Simulation summary

r²SCAN+D3(BJ) gives neutral Hᵢ in GaB₄P₅ [R3m] (cell size N_atoms = 30) a density of states within about 0.4 eV of the Fermi energy of 0.084 states/eV per atom. rMS-RPBEl gives Ba₂MgZn₃Si₄ [P4̄m2] a density of states within about 0.4 eV of the Fermi energy of 0.246 states/eV per atom. DFT-PBEsol gives neutral V_In in Co₂Ni₂InSb [P6̄m2] (cell size N_atoms = 36) (remark: not the ground state) a density of states within about 0.4 eV of the Fermi energy of 1.149 states/eV per atom, a spin polarization ratio near the Fermi energy of -50.09 % and a maximum local spin moment of 1.269 Bohr magnetons. OFR2 gives L12 Pt3Sn [Pm-3m] a density of states within about 0.4 eV of the Fermi energy of 0.340 states/eV per atom. optB86b-vdW gives Pt₇Ag [Fm3̄m] a density of states within about 0.4 eV of the Fermi energy of 1.196 states/eV per atom. vdW-DF2 gives Ti₈AlGa₅ [C2/m] a density of states within about 0.4 eV of the Fermi energy of 0.595 states/eV per atom. OFR2 gives neutral Sbᵢ in AuSnSb [P3m1] (cell size N_atoms = 27) a density of states within about 0.4 eV of the Fermi energy of 0.466 states/eV per atom. r²SCAN-L gives Hf2Se3 [R-3] a density of states within about 0.4 eV of the Fermi energy of 0.414 states/eV per atom. DFT (LDA) predicts that Mn_Cu in IrRhCuSi [F4̄3m] (1 out of 8) has a density of states within about 0.4 eV of the Fermi energy of 0.411 states/eV per atom, a spin polarization ratio near the Fermi energy of 8.40 %, a M_tot per cell of 4.263 Bohr magnetons and a maximum local spin moment of 3.334 Bohr magnetons. DFT (r2SCAN) predicts that Hf₃ZrTi₂N₆ [P1] has a density of states within about 0.4 eV of the Fermi energy of 0.352 states/eV per atom. r²SCAN+D3(BJ) gives As_S in Pt₂SSeTe₂ [P3̄m1] (1 out of 6) a density of states within about 0.4 eV of the Fermi energy of 0.333 states/eV per atom. hybrid DFT (HSE06) gives neutral Ru_Fe in ScRuFe₂C [P4/mmm] (cell size N_atoms = 30) a density of states within about 0.4 eV of the Fermi energy of 0.342 states/eV per atom, a spin polarization ratio near the Fermi energy of -9.59 %, a M_tot per cell of 22.96 Bohr magnetons and a maximum local spin moment of 2.687 Bohr magnetons. r²SCAN+rVV10 predicts that Cl_Te (site 2 of 2) in Ta₂MoSe₄Te₂ [P3m1] (1 out of 8) (remark: doubtful: the cells may differ in a second way, such as a distortion that only some of them made, so their differences needn't come from the stated change) has a density of states within about 0.4 eV of the Fermi energy of 0.519 states/eV per atom. DFT (LDA) gives neutral Al_Ti (15-fold site) in Ti₃AlO [Cmcm] (cell size N_atoms = 30) a density of states within about 0.4 eV of the Fermi energy of 0.640 states/eV per atom. MS0 gives Cl_C (site 3 of 3) in Ta₄Nb₂C₅ [C2/m] (Cl doping level: 6.67%) a density of states within about 0.4 eV of the Fermi energy of 0.314 states/eV per atom. DFT (r2SCAN) gives neutral Ni_Pt in PtPdNi₂Si₂ [P4mm] (cell size N_atoms = 24) a density of states within about 0.4 eV of the Fermi energy of 0.198 states/eV per atom. DFT (r2SCAN) predicts that neutral V_Zr (14-fold site) in Zr₂In [P6₃/mmc] (cell size N_atoms = 36) has a density of states within about 0.4 eV of the Fermi energy of 0.914 states/eV per atom. hybrid DFT (HSE06) gives a neutral Si vacancy (site 3 of 4) in Si7C3 [I-4m2] (50-atom cell) a density of states within about 0.4 eV of the Fermi energy of 0.029 states/eV per atom. HSE12 predicts that Mo substituting for Nb in NbV2 [Fd-3m] (1 in 8) has a density of states within about 0.4 eV of the Fermi energy of 0.880 states/eV per atom. DFT (r2SCAN) predicts that LiUFe4P4 [Cmmm] has a density of states within about 0.4 eV of the Fermi energy of 0.670 states/eV per atom. DFT (r2SCAN) predicts that neutral Ni_Sn in Y₆NiSn₂ [P6̄2m] (cell size N_atoms = 27) has a density of states within about 0.4 eV of the Fermi energy of 0.730 states/eV per atom, a spin polarization ratio near the Fermi energy of 34.40 % and a maximum local spin moment of 0.424 Bohr magnetons. HSE06+D3(BJ) gives a neutral S-on-V antisite in TaWV2S8 [P-6m2] (36-atom cell) a density of states within about 0.4 eV of the Fermi energy of 0.183 states/eV per atom, a spin polarization ratio near the Fermi energy of 17.29 %, a M_tot per cell of 5.012 Bohr magnetons and a maximum local spin moment of 1.171 Bohr magnetons. DFT (r2SCAN) gives Re_Mn in Hf₂CrMn₃ [R3̄m] (1 out of 12) (remark: doubtful) a density of states within about 0.4 eV of the Fermi energy of 0.668 states/eV per atom, a spin polarization ratio near the Fermi energy of 0.78 %, a M_tot per cell of 13.45 Bohr magnetons and a maximum local spin moment of 2.815 Bohr magnetons. DFT-PBEsol predicts that a neutral Ca vacancy in CaPt3P [Pm] (30-atom cell) has a density of states within about 0.4 eV of the Fermi energy of 0.400 states/eV per atom.